Q: What does PBEsol give for WMoSi4 (P4/mmm)?
A: The formation energy is -0.52 eV/atom.

Q: What does PBEsol give for the point defect Pb_Ga in Sc2InGaN4 (P2_1/m) (on 1 of 4 sublattice sites)?
A: The substitution energy is 3.54 eV.

Q: What does PBEsol give for the InGa4P3As2 (010) surface (Cm) (4.0 Å thick film)?
A: The mean distance to the nearest neighbour is 2.337 Å, the distance between the film's outermost nuclei is 2.905 Å and the shortest distance between two atoms is 2.285 Å.

Q: What does PBEsol give for Cd3Zn3Se3TeS2 (Cm)?
A: The hole mass (harmonic mean over directions) is 0.232 m_e and the energy of mixing from CdZnSeTe and CdZnSeS in the R3m structure is -2.325 meV/atom.

Q: What does LDA give for a sheet of ZrTe2 (P-3m1) (3 layers)?
A: The density of states within about 0.2 eV of the Fermi level is 0.334 states/eV per atom.

Q: What does PBE give for the rock-salt TiN (110) surface (4.5 Å thick film)?
A: The mean distance to the nearest neighbour is 2.061 Å, the distance between the film's outermost nuclei is 2.961 Å and the shortest distance between two atoms is 2.014 Å.

Task: estimate the PBEsol+D3(BJ) result for the (100) surface of In2AlP2Sb (Imm2) (6.3 Å film).
Answer: ionization potential 4.86 eV

Task: estimate the PBEsol result for the In2AlAs3 (100) surface (Imm2) (8.4 Å thick film).
Answer: mean distance to the nearest neighbour 2.509 Å, distance between the film's outermost nuclei 6.904 Å and shortest distance between two atoms 2.437 Å

Q: What does SevenNet-l3i5 (machine-learned potential) give for the In2PSb (11-20) surface (R3m) (4.4 Å thick film)?
A: The surface energy is 0.32 J/m2.

Q: What does PBEsol give for HfZr2N4 (I-42d)?
A: The density is 6.416 g/cm³, the mean distance to the nearest neighbour is 2.047 Å, the lattice constant a is 7.604 Å, the lattice constant c is 7.464 Å, the mean distance from Hf to its 4 nearest neighbours is 2.042 Å and the mean distance from Zr to its 4 nearest neighbours is 2.064 Å.

Q: What does rev-vdW-DF2 give for the CoNiSi4 (11-20) surface (R-3m) (9.4 Å thick film)?
A: The work function is 5.16 eV.

Q: What does PBEsol give for the PbSnSeTe (11-20) surface (R3m) (6.7 Å thick film)?
A: The electron affinity is 4.08 eV.

Q: What does HSEsol give for the beta-BeO (001) surface (12.1 Å thick film)?
A: The electron affinity is 1.26 eV.
Experiment gives BeO (P63mc) an electron affinity of 1.5 eV.

Task: estimate the r2SCAN+SOC result for the Ag2CuSn (100) surface (P2_1/m) (4.9 Å thick film).
Answer: work function 4.50 eV

Q: What does r2SCAN give for Zn substituting for Al (next to 9 Al and 3 Mo) in MoAl5 (P-1) (1 in 30)?
A: The lattice constant a is 4.909 Å, the lattice constant b is 4.910 Å, the lattice constant c is 9.150 Å, the mean distance from the doped site to its 12 nearest neighbours is 2.777 Å and the change in volume per atom is -0.086 %.

Task: estimate the PBEsol result for the (110) surface of SnSiO4 (C2221) (10.2 Å film).
Answer: electron affinity 5.90 eV